First-principles data

Ta2NbMo2S10 (P1), Sb substituting for S (site 5 of 10), 1 in 20 | SOGGA | density of states within about 0.4 eV of the Fermi level: 0.424 states/eV per atom
Ta10Ga6C (P-31m, No. 162), neutral O in an interstitial position, 34-atom supercell | r2SCAN | density of states within about 0.4 eV of the Fermi level: 0.317 states/eV per atom
Cr4AlB6 (Cmmm), Ge substituting for Al, 1 in 4 | PBEsol | density of states within about 0.4 eV of the Fermi level: 0.545 states/eV per atom
Y2ScIrGa3SnGe (Pm) | HSE06 | density of states within about 0.4 eV of the Fermi level: 0.237 states/eV per atom | energy of mixing from Y2ScIrGa3Ge2 and Y2ScIrGa3Sn2 in the Amm2 structure: 9.171 meV/atom
V2WTa2C5 (R3m, No. 160) | SOGGA | density of states within about 0.4 eV of the Fermi level: 0.469 states/eV per atom
HfRuGe (Cc, No. 9) | r2SCAN | density of states within about 0.4 eV of the Fermi level: 0.345 states/eV per atom
Ti3Pd2Al2 (R-3m, No. 166), neutral Al on the Ti site (next to 6 Al, 4 Pd and 4 Ti), 28-atom supercell | SOGGA | density of states within about 0.4 eV of the Fermi level: 0.890 states/eV per atom | spin polarisation near the Fermi level: 5.58 % | net spin moment of the cell: 7.705 μB | largest spin moment on one atom: 0.946 μB
In3Bi3Se7S (R3m, No. 160) | v2-sregTM | density of states within about 0.4 eV of the Fermi level: 0.252 states/eV per atom
NbNi2Al (P6_3/mmc, No. 194), Cd-for-Al substitution, on 1 of 8 sublattice sites | HSE06 (remark: doubtful: the average over energy may be far from the value at the Fermi level itself, and can even change the other way) | density of states within about 0.4 eV of the Fermi level: 0.350 states/eV per atom
ScZr3Zn8 (P3m1, No. 156), neutral Zr-site vacancy (next to 1 Sc, 12 Zn and 3 Zr), 36-atom supercell | HSE06 | density of states within about 0.4 eV of the Fermi level: 0.683 states/eV per atom
InGa2Bi3 (P2/m, No. 10) | HSE06 | density of states within about 0.4 eV of the Fermi level: 0.420 states/eV per atom
ZrIn3 (I4/mmm, No. 139) | HISS | density of states within about 0.4 eV of the Fermi level: 0.288 states/eV per atom